Within r2SCAN shifted to the HSE06 gap, CsRb2PdF5 in P4/mbm is found to have a threshold energy for direct absorption of 1 per micrometer of 4.77 eV, a theoretical offset of the absorption onset above the band gap of 0.07 eV, a threshold energy for direct absorption of 10 per micrometer of 7.36 eV, a direct-transition absorption coefficient α(589 nm) of 0.00 per μm and an ideal solar cell efficiency η (thickness L = 0.5 μm, direct absorption) of 0.0 %.

Within r2SCAN+rVV10 shifted to the HSE06 gap, KCaTmBr6 in P-31c (remark: 4f levels left out) is found to have a threshold energy for direct absorption of 1 per micrometer of 5.99 eV, a theoretical offset of the absorption onset above the band gap of 0.08 eV, a threshold energy for direct absorption of 10 per micrometer of 6.10 eV, a direct-transition absorption coefficient α(589 nm) of 0.00 per μm and an ideal solar cell efficiency η (thickness L = 0.5 μm, direct absorption) of 0.0 %.

K5GaO4 in Pmmn was studied in r2SCAN shifted to the HSE06 gap, where its threshold energy for direct absorption of 1 per micrometer equals 3.78 eV, its theoretical offset of the absorption onset above the band gap equals 0.33 eV, its threshold energy for direct absorption of 10 per micrometer equals 4.28 eV, its direct-transition absorption coefficient α(589 nm) equals 0.00 per μm and its ideal solar cell efficiency η (thickness L = 0.5 μm, direct absorption) equals 0.3 %.

Within r2SCAN shifted to the HSE06 gap, Pr2Cu2O5 in Pbam (remark: 4f levels left out) is found to have a threshold energy for direct absorption of 1 per micrometer of 3.34 eV, a theoretical offset of the absorption onset above the band gap of 0.17 eV, a threshold energy for direct absorption of 10 per micrometer of 3.48 eV, a direct-transition absorption coefficient α(589 nm) of 0.00 per μm and an ideal solar cell efficiency η (thickness L = 0.5 μm, direct absorption) of 1.9 %.

Ca2ZrTiO6 in P21/c was studied in r2SCAN shifted to the HSE06 gap, where its threshold energy for direct absorption of 1 per micrometer equals 4.66 eV, its theoretical offset of the absorption onset above the band gap equals 0.08 eV, its threshold energy for direct absorption of 10 per micrometer equals 4.85 eV, its direct-transition absorption coefficient α(589 nm) equals 0.00 per μm and its ideal solar cell efficiency η (thickness L = 0.5 μm, direct absorption) equals 0.0 %.

Within r2SCAN shifted to the HSE06 gap, Rb2HfO2(OH)2 in C2/m is found to have a threshold energy for direct absorption of 1 per micrometer of 5.85 eV, a theoretical offset of the absorption onset above the band gap of 0.36 eV, a threshold energy for direct absorption of 10 per micrometer of 6.36 eV, a direct-transition absorption coefficient α(589 nm) of 0.00 per μm and an ideal solar cell efficiency η (thickness L = 0.5 μm, direct absorption) of 0.0 %.

Gd3BiO4Cl4 in Amm2 was studied in r2SCAN shifted to the HSE06 gap, where its threshold energy for direct absorption of 1 per micrometer equals 5.49 eV, its theoretical offset of the absorption onset above the band gap equals 0.30 eV, its threshold energy for direct absorption of 10 per micrometer equals 5.87 eV, its direct-transition absorption coefficient α(589 nm) equals 0.00 per μm and its ideal solar cell efficiency η (thickness L = 0.5 μm, direct absorption) equals 0.0 %.

Within r2SCAN+U shifted to the HSE06 gap, BaV2O5 in Pmmn is found to have a threshold energy for direct absorption of 1 per micrometer of 3.42 eV, a theoretical offset of the absorption onset above the band gap of 0.11 eV, a threshold energy for direct absorption of 10 per micrometer of 4.01 eV, a direct-transition absorption coefficient α(589 nm) of 0.00 per μm and an ideal solar cell efficiency η (thickness L = 0.5 μm, direct absorption) of 1.5 %.

Within r2SCAN shifted to the HSE06 gap, NaPbIF2 in Cmcm is found to have a threshold energy for direct absorption of 1 per micrometer of 4.33 eV, a theoretical offset of the absorption onset above the band gap of 0.63 eV, a threshold energy for direct absorption of 10 per micrometer of 4.60 eV, a direct-transition absorption coefficient α(589 nm) of 0.00 per μm and an ideal solar cell efficiency η (thickness L = 0.5 μm, direct absorption) of 0.0 %.

Within r2SCAN shifted to the HSE06 gap, LiPaTiO5 in C2/c is found to have a threshold energy for direct absorption of 1 per micrometer of 5.41 eV, a theoretical offset of the absorption onset above the band gap of 0.33 eV, a threshold energy for direct absorption of 10 per micrometer of 5.71 eV, a direct-transition absorption coefficient α(589 nm) of 0.00 per μm and an ideal solar cell efficiency η (thickness L = 0.5 μm, direct absorption) of 0.0 %.

UTa3O10 in Fddd was studied in r2SCAN+U shifted to the HSE06 gap, where its threshold energy for direct absorption of 1 per micrometer equals 4.93 eV, its theoretical offset of the absorption onset above the band gap equals 1.67 eV, its threshold energy for direct absorption of 10 per micrometer equals 5.44 eV, its direct-transition absorption coefficient α(589 nm) equals 0.00 per μm and its ideal solar cell efficiency η (thickness L = 0.5 μm, direct absorption) equals 0.3 %.

Within r2SCAN shifted to the HSE06 gap, BaMg2V2O8 in I41/acd is found to have a threshold energy for direct absorption of 1 per micrometer of 5.27 eV, a theoretical offset of the absorption onset above the band gap of 0.05 eV, a threshold energy for direct absorption of 10 per micrometer of 5.31 eV, a direct-transition absorption coefficient α(589 nm) of 0.00 per μm and an ideal solar cell efficiency η (thickness L = 0.5 μm, direct absorption) of 0.0 %.

Within r2SCAN shifted to the HSE06 gap, BaSiN2 in Cmce is found to have a threshold energy for direct absorption of 1 per micrometer of 4.44 eV, a theoretical offset of the absorption onset above the band gap of 0.32 eV, a threshold energy for direct absorption of 10 per micrometer of 4.60 eV, a direct-transition absorption coefficient α(589 nm) of 0.00 per μm and an ideal solar cell efficiency η (thickness L = 0.5 μm, direct absorption) of 0.0 %.

Within r2SCAN shifted to the HSE06 gap, strontium titanate (SrTiO3) in P4mm is found to have a threshold energy for direct absorption of 1 per micrometer of 3.84 eV, a theoretical offset of the absorption onset above the band gap of 0.49 eV, a threshold energy for direct absorption of 10 per micrometer of 4.16 eV, a direct-transition absorption coefficient α(589 nm) of 0.00 per μm and an ideal solar cell efficiency η (thickness L = 0.5 μm, direct absorption) of 0.2 %.

C7H7N3OS in P-1 was studied in r2SCAN+rVV10 shifted to the HSE06 gap, where its threshold energy for direct absorption of 1 per micrometer equals 3.76 eV, its theoretical offset of the absorption onset above the band gap equals 0.04 eV, its threshold energy for direct absorption of 10 per micrometer equals 3.97 eV, its direct-transition absorption coefficient α(589 nm) equals 0.00 per μm and its ideal solar cell efficiency η (thickness L = 0.5 μm, direct absorption) equals 0.4 %.

C16H14O4S2 in P-1 was studied in r2SCAN+rVV10 shifted to the HSE06 gap, where its threshold energy for direct absorption of 1 per micrometer equals 3.87 eV, its theoretical offset of the absorption onset above the band gap equals 0.09 eV, its threshold energy for direct absorption of 10 per micrometer equals 4.01 eV, its direct-transition absorption coefficient α(589 nm) equals 0.00 per μm and its ideal solar cell efficiency η (thickness L = 0.5 μm, direct absorption) equals 0.1 %.

Within r2SCAN+rVV10 shifted to the HSE06 gap, PuIBrCl in Imm2 is found to have a threshold energy for direct absorption of 1 per micrometer of 3.47 eV, a theoretical offset of the absorption onset above the band gap of 0.77 eV, a threshold energy for direct absorption of 10 per micrometer of 3.63 eV, a direct-transition absorption coefficient α(589 nm) of 0.00 per μm and an ideal solar cell efficiency η (thickness L = 0.5 μm, direct absorption) of 1.5 %.

C16H16O3 in P-1 was studied in r2SCAN+rVV10 shifted to the HSE06 gap, where its threshold energy for direct absorption of 1 per micrometer equals 4.52 eV, its theoretical offset of the absorption onset above the band gap equals 0.03 eV, its threshold energy for direct absorption of 10 per micrometer equals 4.55 eV, its direct-transition absorption coefficient α(589 nm) equals 0.00 per μm and its ideal solar cell efficiency η (thickness L = 0.5 μm, direct absorption) equals 0.0 %.

SrY2PtO5 in P4/mbm was studied in r2SCAN shifted to the HSE06 gap, where its threshold energy for direct absorption of 1 per micrometer equals 4.30 eV, its theoretical offset of the absorption onset above the band gap equals 0.04 eV, its threshold energy for direct absorption of 10 per micrometer equals 4.57 eV, its direct-transition absorption coefficient α(589 nm) equals 0.00 per μm and its ideal solar cell efficiency η (thickness L = 0.5 μm, direct absorption) equals 0.0 %.

Within r2SCAN shifted to the HSE06 gap + SOC, Ca2BiTaO6 in Cmc21 is found to have a threshold energy for direct absorption of 1 per micrometer of 4.52 eV, a theoretical offset of the absorption onset above the band gap of 0.59 eV, a threshold energy for direct absorption of 10 per micrometer of 4.94 eV, a direct-transition absorption coefficient α(589 nm) of 0.00 per μm and an ideal solar cell efficiency η (thickness L = 0.5 μm, direct absorption) of 0.0 %.

La(SH)2Br in P21/m was studied in r2SCAN shifted to the HSE06 gap, where its threshold energy for direct absorption of 1 per micrometer equals 4.08 eV, its theoretical offset of the absorption onset above the band gap equals 0.40 eV, its threshold energy for direct absorption of 10 per micrometer equals 4.30 eV, its direct-transition absorption coefficient α(589 nm) equals 0.00 per μm and its ideal solar cell efficiency η (thickness L = 0.5 μm, direct absorption) equals 0.0 %.

Cs2Ag2PbBr6 in C2/m was studied in r2SCAN+rVV10 shifted to the HSE06 gap, where its threshold energy for direct absorption of 1 per micrometer equals 3.10 eV, its theoretical offset of the absorption onset above the band gap equals 0.16 eV, its threshold energy for direct absorption of 10 per micrometer equals 3.60 eV, its direct-transition absorption coefficient α(589 nm) equals 0.00 per μm and its ideal solar cell efficiency η (thickness L = 0.5 μm, direct absorption) equals 3.2 %.

CsKB8O12F2 in P321 was studied in r2SCAN shifted to the HSE06 gap, where its threshold energy for direct absorption of 1 per micrometer equals 8.88 eV, its theoretical offset of the absorption onset above the band gap equals 0.77 eV, its threshold energy for direct absorption of 10 per micrometer equals 9.18 eV, its direct-transition absorption coefficient α(589 nm) equals 0.00 per μm and its ideal solar cell efficiency η (thickness L = 0.5 μm, direct absorption) equals 0.0 %.

Within r2SCAN shifted to the HSE06 gap, CsCOF3 in P21/c is found to have a threshold energy for direct absorption of 1 per micrometer of 8.16 eV, a theoretical offset of the absorption onset above the band gap of 0.15 eV, a threshold energy for direct absorption of 10 per micrometer of 9.52 eV, a direct-transition absorption coefficient α(589 nm) of 0.00 per μm and an ideal solar cell efficiency η (thickness L = 0.5 μm, direct absorption) of 0.0 %.